Calculated properties

Formula; Symmetry; Theory; Density of states within about 0.4 eV of the Fermi energy [states/eV per atom]
TaRu3Si2; P4/mmm; HSE; 0.386